GGA-PBEsol predicts that cubic CuI (copper(I) iodide) (F-43m) has a lattice parameter a of 5.939 Å.
r²SCAN + one-dimensional multiphonon theory with HSE06 coupling gives the (Va_{Si}–Sc_{Si}) defect complex in 4H-silicon carbide (P63mc) (on the quasi-cubic site of Si and the quasi-cubic site of Si, net spin 2 μB at charge -1 and 3 μB at charge -2, in a metastable form at charge -2) (remark: the same atoms are lower as another defect; the spin is unsure; a lower electronic state was found; the pair isn't bound at some charges; the carrier changes its orbital on the way; one vibration describes it poorly; such values missed their lab check badly, and real capture can be far faster) an electron-capture cross section of the -1 charge state at room temperature, direct multiphonon process of 1.3e-18 cm².
r²SCAN gives an In atom (bonded to 4 O; to 6 O without the defect; 2.84 Å from the defect) at an O vacancy holding one H (charge -1; as H on metal; the missing O was bonded to 2 In and 1 Ga; nearest metals Ga at 1.6 Å, In at 1.6 Å, In at 2.8 Å, Ga at 3.2 Å and Zn at 3.5 Å) in amorphous In-Ga-Zn-O (In:Ga:Zn = 2:1:2) (remark: such values missed their lab check, which had only other elements; a learned potential made the glass; it may ionize in a larger cell; metals trap two of the electrons, and in HSE06 such forms are almost never as stable as charge +1) a C_Q (e²qQ/h) of ¹¹⁵In of 310 MHz and a quadrupolar asymmetry of 0.45.
optB88-vdW//rev-vdW-DF2 gives the surface reaction NH3_ads → NH2_ads + H_ads on Ru(0001) with 2.9 × 10¹⁴ cm⁻² of preadsorbed PF3 (1.02 nm² cell) (remark: not checked against measurements) a ΔE_rxn (species adsorbed separately) of 0.03 eV.
RPBE//r²SCAN+rVV10 gives the reaction Si4H10(g) → Si2H5* + Si2H5* (dissociative adsorption; the two halves go to facing atoms of two dimer rows) at whichever two nearby dimer atoms give the lowest path (bare Ge and bare Ge) on clean Ge(001)-(2×1) (2.56 nm² cell) (remark: not checked against measurements) an adsorption energy of the reactant before it reacts (negative values mean binding) of 0.61 eV, a reaction energy relative to the separated reactants of -0.41 eV and an energy change from the separated reactants to the product, at the best site located of -0.51 eV.
r²SCAN+rVV10 predicts that the reaction NH2* + MeOH → OMe* + NH3 (surface group's replacement) on GaN(10-10) with NH2 and H coadsorbed on all surface Ga and N sites, respectively (one per site) (0.99 nm² cell) has a TS bond length of the new H-N bond of 1.02 Å, a TS bond length of the new Ga-O bond of 2.50 Å, a saddle-point distance R(O···H) of the bond broken in the reaction of 2.02 Å and a saddle-point distance R(Ga···N) of the bond broken in the reaction of 2.07 Å.
r²SCAN predicts that the (H_{i}–H_{i}) defect complex in alpha-tin monoxide (P4/nmm) (charge 0, C4v symmetry, atom: one of the defect's two H, with 1 H as neighbours) has a highest single-atom vibrational wavenumber with all other atoms frozen of 2863 cm⁻¹, a single-atom vibrational frequency along the axis of intermediate stiffness with all other atoms frozen of 531 cm⁻¹ and an Einstein wavenumber along the softest principal axis (all other atoms fixed) of 519 cm⁻¹.
HSE06 + one-dimensional multiphonon theory predicts that the (Sn_{Si}–S_{O}) defect complex in quartz (silica) (P3221) (net spin 1 μB at charge +1 and 0 μB at charge 0) (remark: depends on where the coupling is taken; such values missed their lab check badly, and real capture can be far faster) has a direct multiphonon hole capture cross-section at room temperature, charge state 0 of 2.2e-15 cm², a direct multiphonon hole capture cross-section at 150 K, charge state 0 of 2.8e-15 cm², a direct multiphonon hole capture cross-section at 450 K, charge state 0 of 2e-15 cm², a hole trapping coefficient at room temperature via direct multiphonon emission, trap charge state 0 prior to capture of 1.3e-08 cm³/s and an activation energy of the hole capture cross section near 300 K for charge state 0 of -0.01 eV.
LAK on r²SCAN geometries gives an O atom (bonded to 4 Zn; 3.63 Å from the defect) at an O vacancy with one H 3.7 Å away (charge -1; as H on metal; the missing O was bonded to 1 Ga and 3 Zn; the metals nearest to the vacant site are Ga at 1.3 Å, Ga at 1.7 Å, Zn at 2.3 Å, Zn at 3.3 Å and Zn at 3.4 Å) in amorphous In-Ga-Zn oxide (In:Ga:Zn = 1:3:6) (remark: such values missed their lab check; a learned potential made the glass; metals trap two of the electrons, and in HSE06 such forms are almost never as stable as charge +1) a ¹⁷O quadrupolar coupling constant C_Q of 2.22 MHz.
ωB97X-D3(BJ) predicts that the gas-phase MoH3Cl···AlH3 adduct formed prior to ligand exchange to MoH4 and AlH2Cl (triplet) has a ΔS with respect to the free reactants at 298 K and 1 bar of -129.4 J/(mol K), a Mo–Al bond length (additional bond between the reactants) of 2.65 Å, a Mayer bond order of the additional Mo–Al bond between the two reactants of 0.55, a H–Al bond length (additional bond between the reactants) of 1.79 Å, a Mayer bond order of the additional H–Al bond between the two reactants of 0.37 and a sum of Hirshfeld charges on the atoms of the first reactant of 0.04 e.
r²SCAN+rVV10 predicts that an individual Bi adatom at the Rh(111) B-step with triangular microfacets (remark: this method missed its lab check on metal adatoms; the slab's magnetism may be an artefact) has an E_ads(step foot) relative to the gas-phase atom (negative = exothermic) of -5.048 eV.
detailed balance with unit sticking on rev-vdW-DF2 gives Al(CH3CH(CH2)CH3)2Cl adsorbed on Al/Cu-terminated η2-CuAl(001) (axes b < c < a) (remark: this method missed its lab check on binding energies) a log10 of the rate constant for desorption in s⁻¹ at 200 °C of -1.9, a log10 of the rate constant for desorption in s⁻¹ at 300 °C of 1.7 and a log10 of the rate constant for desorption in s⁻¹ at 400 °C of 4.2.
r²SCAN+rVV10//rev-vdW-DF2 predicts that HCHO adsorbed on Ir(100) (remark: the same calculation in rev-vdW-DF2 missed its lab check on binding energies) has a harmonic ΔG_ads at 200 °C, 10 Pa of -0.57 eV, a harmonic ΔG_ads at 300 °C, 10 Pa of -0.30 eV and a harmonic ΔG_ads at 400 °C, 10 Pa of -0.04 eV.
HSE06 on r²SCAN geometries predicts that P63mc 4H-SiC with 2.78% Ti occupancy of the Si sublattice (1.3×10²¹ cm⁻³) (periodic array of neutral dopants, site beside 4 C (quasi-cubic), at the undoped r2SCAN lattice, site symmetry 3m, no spin-orbit coupling) (remark: not checked against measurements; another form is close in energy, and other methods may prefer it) has a band centre of the lowest Ti d band within the conduction band, measured from the valence band maximum of 3.17 eV, a bottom edge of the lowest conduction-band Ti d level, measured from the VBM of 3.17 eV, an upper band edge of the lowest Ti d-like conduction-band state above the valence band maximum of 3.17 eV, a filling of the lowest titanium d level in the conduction band of 0.0 % and a Ti-projected weight of the lowest Ti d state in the conduction band of 34 %.
r²SCAN on HSE06 geometries gives the (F_{i}–Hf_{In}) defect complex in cubic indium oxide (charge +1, spin 1/2, on the In site with 6 O at a mean 2.19 Å, about C1 symmetry, nucleus: Hf with 1 F at 2.07 Å and 6 O at 2.07 to 2.17 Å, part of the defect, 2.12 Å from the atom with the most spin) (remark: a lower, rearranged state exists) a Voronoi spin population of the atom of -0.011 electrons.
PBE0-D3(BJ) on r²SCAN+rVV10 geometries gives the reaction Ca-O + NH3 → Ca-NH2 + H-O of one molecule with one Ca-O bond in CaMgSi2O6 glass (at one 2.31 Å bond picked for a low transition state and for a low product, with the attacked Ca bonded to 6 O, and the leaving O to 1 Si and 2 Ca at angles of 108° and 132° to the bond) (remark: a learned potential made the glass) a calculated HOMO–LUMO gap at Γ of the initial molecule-free cell of 6.39 eV and a calculated Eg(Γ) of the cell in the reactant complex of 6.43 eV.